When Y2N in R-3m is calculated with Meep, on r²SCAN, the wire-grid extinction ratio at 365 nm is 11.0 dB and the wire-grid transmittance at 365 nm is 67 %.
We ran Meep, on r²SCAN+U with the gap of HSE06 on BiFeO4 in I41md and found that its wire-grid extinction ratio at 365 nm is 8.4 dB and its wire-grid transmittance at 365 nm is 81 %.
When β-tungsten monoboride in Cmcm is calculated with Meep, on r²SCAN, the wire-grid extinction ratio at 365 nm is 25.9 dB and the wire-grid transmittance at 365 nm is 66 %.
We ran Meep, on r²SCAN on Zr4SiC3 in P63/mmc and found that its wire-grid extinction ratio at 365 nm is 27.1 dB and its wire-grid transmittance at 365 nm is 65 %.
When Fe3Pt4Ga in P4/mmm is calculated with Meep, on r²SCAN, the wire-grid extinction ratio at 365 nm is 30.4 dB and the wire-grid transmittance at 365 nm is 66 %.
When HfTaN in P3m1 is calculated with Meep, on r²SCAN, the wire-grid extinction ratio at 365 nm is 28.3 dB and the wire-grid transmittance at 365 nm is 65 %.
When MgAg5Hg2 in Pbam is calculated with Meep, on r²SCAN+rVV10, the wire-grid extinction ratio at 365 nm is 14.1 dB and the wire-grid transmittance at 365 nm is 59 %.
When Sc4SbTe3 in I4/mmm is calculated with Meep, on r²SCAN+rVV10, the wire-grid extinction ratio at 365 nm is 19.5 dB and the wire-grid transmittance at 365 nm is 69 %.
When Zr6PtSb2 in P-62m is calculated with Meep, on r²SCAN, the wire-grid extinction ratio at 365 nm is 27.7 dB and the wire-grid transmittance at 365 nm is 65 %.
When Tm4PdTl in F-43m is calculated with Meep, on r²SCAN, the wire-grid extinction ratio at 365 nm is 20.9 dB and the wire-grid transmittance at 365 nm is 64 %.
When Y3CBi in Cmmm is calculated with Meep, on r²SCAN, the wire-grid extinction ratio at 365 nm is 29.4 dB and the wire-grid transmittance at 365 nm is 65 %.
We ran Meep, on r²SCAN on Sm-type Y in R-3m and found that its wire-grid extinction ratio at 365 nm is 22.7 dB and its wire-grid transmittance at 365 nm is 67 %.
We ran Meep, on r²SCAN+U with the gap of HSE06 on Sr2MnSbO6 in I4/m and found that its wire-grid extinction ratio at 365 nm is 3.9 dB and its wire-grid transmittance at 365 nm is 81 %.
We ran Meep, on r²SCAN on Sc4GeTe3 in Cmmm and found that its wire-grid extinction ratio at 365 nm is 21.6 dB and its wire-grid transmittance at 365 nm is 68 %.
We ran Meep, on PBEsol on TaSiAs in P4/nmm (gap: HSE06, wavelength: 365, period: 100, width: 30, height: 150) and found that its wire-grid extinction ratio at 365 nm is 45.3 dB and its wire-grid transmittance at 365 nm is 61 %.
When HfMn6Ge6 in P6/mmm (gap: HSE06, wavelength: 365, period: 100, width: 30, height: 150) is calculated with an index that was given by hand (remark: with an index that was given by hand), the wire-grid extinction ratio at 365 nm is 32.3 dB, the wire-grid transmittance at 365 nm is 67 %, the film's refractive index n at 365 nm is 2.49 and the film's extinction coefficient k at 365 nm is 3.09.